Calculated properties

When HfSiO4 (amorphous) is measured, the band gap is 6.0 eV. With HSE06@PBE, we obtain for hafnium(IV) silicate (I41/amd) a calculated band-gap energy of 7.28 eV.
Calculations on a (11-20)-oriented ordered Cd0.5Hg0.5Te surface (R3m) (6.9 Å film) with WC yield a calculated band-gap energy of 1.11 eV.
Calculations on a (010)-oriented Zn3Mg3SSe5 surface (Cm) (18.5 Å film) with r2SCAN yield a calculated band-gap energy of 2.50 eV.
With LDA, we obtain for SnCuS2 (P4mm) a calculated band-gap energy of 0.00 eV.
In the lab, PbO2 (β, P42/mnm) shows an optical gap of 1.7 eV. Calculations on α-plumbic oxide with HSE06 (remark: doubtful: the step to a band edge, which was taken from another method's bands, may not hold here) yield a calculated band-gap energy of 0.00 eV.
With HSE06@PBE, we obtain for a (110)-oriented TlCsClI surface (P4mm) (17.1 Å film) a calculated band-gap energy of 3.33 eV.
With HSE06@PBE, we obtain for the (010) surface of H-LaBO3 (P21/m) (7.7 Å film) a calculated band-gap energy of 6.10 eV.
With PBEsol, we obtain for Al4YLa3O12 (Im-3m) a calculated band-gap energy of 3.26 eV.
When bulk LiNbO3 (trigonal, R3c) is measured, the band gap is 4.0 eV. With PBE0@PBE, we obtain for a (11-20)-oriented ferroelectric lithium metaniobate surface (R3c) (10.3 Å film) a calculated band-gap energy of 5.75 eV.
With PBE0@PBE, we obtain for bismuth oxyselenide (I4/mmm) a calculated band-gap energy of 1.76 eV.
Calculations on a film, in (11-20) orientation, of Al2InN3 (about 10 Å thick (on the ordered crystal's own axes), with Y for the outermost In) with PBE yield a calculated band-gap energy of 1.45 eV.
With HSE06@PBE, we obtain for a freestanding sheet of ordered GeSe0.75Te0.25 (Cmc21) (1 layer) a calculated band-gap energy of 1.32 eV.